Compound, Symmetry, Functional, Computed energy gap [eV], measured
NiAs-type AlP, -, HSE, 0.00, "AlP (zinc blende, F-43m): band gap 2.43 eV (298 K)"
orthorhombic AsBrCaCd, Pmm2, HSE06@PBE, 1.67, -